Calculated properties

formula & space group & functional & result \\
\hline
trigonal BaSrZn₂Sn₂ & P3̄m1, no. 164 & HSE06 & stiffness matrix element C33 49.18 GPa; stiffness matrix element C44 28.46 GPa; ν_VRH 0.185; polycrystalline P-wave velocity 3.845 km/s; S-wave velocity of the polycrystalline material 2.390 km/s; Debye temperature from elastic wave velocities 252.0 K \\
tetragonal BaAu₃Ga & I4mm, no. 107 & GGA-PBEsol & stiffness matrix element C33 100.3 GPa; stiffness matrix element C44 7.00 GPa; polarization-averaged intraband plasma energy 4.402 eV; intraband plasma frequency ω_p (E ∥ ab) 4.730 eV; ω_p ∥ c 3.659 eV; mean ρ_0 × λ over crystal directions 16.59 10⁻¹⁶ Ω m² \\
rhombohedral Sr₂CuO₂Cl & R3̄m, no. 166 & LDA & stiffness matrix element C33 93.70 GPa; stiffness matrix element C44 18.26 GPa; ν_VRH 0.352; polycrystalline P-wave velocity 4.635 km/s; S-wave velocity of the polycrystalline material 2.214 km/s; Debye temperature from elastic wave velocities 273.6 K \\
Na2Cs & P63/mmc & GGA-PBEsol & stiffness matrix element C33 9.26 GPa; stiffness matrix element C44 2.52 GPa; ν_VRH 0.259; polycrystalline P-wave velocity 2.136 km/s; S-wave velocity of the polycrystalline material 1.218 km/s; Debye temperature from elastic wave velocities 106.7 K \\
hexagonal Zn₄Pd₂GaAl & P6̄m2, no. 187 & GGA-PBEsol & stiffness matrix element C33 182.1 GPa; stiffness matrix element C44 35.06 GPa; ν_VRH 0.339; polycrystalline P-wave velocity 4.781 km/s; S-wave velocity of the polycrystalline material 2.361 km/s; Debye temperature from elastic wave velocities 318.9 K \\
W3Mo3Al2C4 & P3m1 & GGA-PBEsol & stiffness matrix element C33 388.4 GPa; stiffness matrix element C44 120.7 GPa; ν_VRH 0.305; polycrystalline P-wave velocity 6.020 km/s; S-wave velocity of the polycrystalline material 3.187 km/s; Debye temperature from elastic wave velocities 460.3 K \\
rhombohedral Ga₃Al₂P₂Bi₃ & R3m, no. 160 & GGA-PBEsol & stiffness matrix element C33 103.1 GPa; stiffness matrix element C44 23.43 GPa; ν_VRH 0.296; polycrystalline P-wave velocity 3.824 km/s; S-wave velocity of the polycrystalline material 2.058 km/s; Debye temperature from elastic wave velocities 228.5 K \\
K6S2Se & I4/mmm & GGA-PBEsol & stiffness matrix element C33 34.39 GPa; stiffness matrix element C44 8.52 GPa; ν_VRH 0.286; polycrystalline P-wave velocity 3.958 km/s; S-wave velocity of the polycrystalline material 2.167 km/s; Debye temperature from elastic wave velocities 221.5 K \\
tetragonal BaAg₂Si₂ & I4/mmm, no. 139 & r²SCAN & stiffness matrix element C33 115.9 GPa; stiffness matrix element C44 50.95 GPa; ν_VRH 0.260; polycrystalline P-wave velocity 4.452 km/s; S-wave velocity of the polycrystalline material 2.536 km/s; Debye temperature from elastic wave velocities 300.5 K \\
trigonal GeGaAsSe & P3m1, no. 156 & rev-vdW-DF2 & stiffness matrix element C33 25.87 GPa; stiffness matrix element C44 14.74 GPa; ν_VRH 0.228 \\
NaLaHf2O6 & R3 & r²SCAN & stiffness matrix element C33 200.4 GPa; stiffness matrix element C44 53.26 GPa; ν_VRH 0.307; polycrystalline P-wave velocity 5.621 km/s; S-wave velocity of the polycrystalline material 2.965 km/s; Debye temperature from elastic wave velocities 416.5 K \\
Cs2ZnCl4 & I4/mmm & BEEF-vdW & stiffness matrix element C33 30.96 GPa; stiffness matrix element C44 3.69 GPa; ν_VRH 0.309; polycrystalline P-wave velocity 2.600 km/s; S-wave velocity of the polycrystalline material 1.366 km/s; Debye temperature from elastic wave velocities 141.2 K \\
tetragonal AlRuAs & P4/nmm, no. 129 & GGA-PBEsol & stiffness matrix element C33 311.0 GPa; stiffness matrix element C44 42.22 GPa; polarization-averaged intraband plasma energy 2.839 eV; intraband plasma frequency ω_p (E ∥ ab) 2.361 eV; ω_p ∥ c 3.611 eV; mean ρ_0 × λ over crystal directions 34.25 10⁻¹⁶ Ω m² \\
hexagonal Ta₄C₂SiGe & P6̄m2, no. 187 & HSE06 & stiffness matrix element C33 366.2 GPa; stiffness matrix element C44 209.3 GPa; ν_VRH 0.273; polycrystalline P-wave velocity 5.600 km/s; S-wave velocity of the polycrystalline material 3.128 km/s; Debye temperature from elastic wave velocities 431.6 K \\
tetragonal Y₂CuO₂ & I4/mmm, no. 139 & GGA-PBEsol & stiffness matrix element C33 131.9 GPa; stiffness matrix element C44 10.43 GPa; ν_VRH 0.341 \\
tetragonal SrScAg₂ & P4/mmm, no. 123 & GGA-PBEsol & stiffness matrix element C33 93.25 GPa; stiffness matrix element C44 25.20 GPa; polarization-averaged intraband plasma energy 4.374 eV; intraband plasma frequency ω_p (E ∥ ab) 4.654 eV; ω_p ∥ c 3.751 eV; mean ρ_0 × λ over crystal directions 11.22 10⁻¹⁶ Ω m² \\
tetragonal ScPt₆Cu & P4/mmm, no. 123 & GGA-PBEsol & stiffness matrix element C33 336.6 GPa; stiffness matrix element C44 122.4 GPa; ν_VRH 0.323; polycrystalline P-wave velocity 4.545 km/s; S-wave velocity of the polycrystalline material 2.325 km/s; Debye temperature from elastic wave velocities 315.8 K \\
tetragonal Ba₂SrHf₂O₇ & I4/mmm, no. 139 & GGA-PBEsol & stiffness matrix element C33 238.2 GPa; stiffness matrix element C44 53.20 GPa; ν_VRH 0.271; polycrystalline P-wave velocity 5.563 km/s; S-wave velocity of the polycrystalline material 3.116 km/s; Debye temperature from elastic wave velocities 416.1 K \\
tetragonal LaPd₂GeSi & I4mm, no. 107 & HSE06 & stiffness matrix element C33 186.9 GPa; stiffness matrix element C44 61.29 GPa; ν_VRH 0.309; polycrystalline P-wave velocity 4.883 km/s; S-wave velocity of the polycrystalline material 2.569 km/s; Debye temperature from elastic wave velocities 321.8 K \\
trigonal BaCaAu₂Ag₂ & P3̄m1, no. 164 & GGA-PBEsol & stiffness matrix element C33 67.29 GPa; stiffness matrix element C44 18.94 GPa; polarization-averaged intraband plasma energy 4.187 eV; intraband plasma frequency ω_p (E ∥ ab) 4.648 eV; mean ρ_0 × λ over crystal directions 21.24 10⁻¹⁶ Ω m²; basal-plane ρλ 17.43 10⁻¹⁶ Ω m² \\
Y4C2SbP & P-6m2 & GGA-PBEsol & stiffness matrix element C33 186.9 GPa; stiffness matrix element C44 61.35 GPa; ν_VRH 0.276; polycrystalline P-wave velocity 5.428 km/s; S-wave velocity of the polycrystalline material 3.017 km/s; Debye temperature from elastic wave velocities 366.8 K \\
Sc2GeN & P63/mmc & GGA-PBEsol & stiffness matrix element C33 256.6 GPa; stiffness matrix element C44 94.41 GPa; ν_VRH 0.220; polycrystalline P-wave velocity 7.158 km/s; S-wave velocity of the polycrystalline material 4.291 km/s; Debye temperature from elastic wave velocities 573.3 K \\
tetragonal ReNi₈ & I4/mmm, no. 139 & GGA-PBEsol & stiffness matrix element C33 346.5 GPa; stiffness matrix element C44 152.6 GPa; ν_VRH 0.310; polycrystalline P-wave velocity 5.957 km/s; S-wave velocity of the polycrystalline material 3.124 km/s; Debye temperature from elastic wave velocities 470.9 K \\
trigonal YPd₂AgGa₂ & P3̄m1, no. 164 & GGA-PBEsol & stiffness matrix element C33 121.9 GPa; stiffness matrix element C44 37.03 GPa; polarization-averaged intraband plasma energy 6.024 eV; intraband plasma frequency ω_p (E ∥ ab) 6.349 eV; ω_p ∥ c 5.316 eV; mean ρ_0 × λ over crystal directions 10.47 10⁻¹⁶ Ω m² \\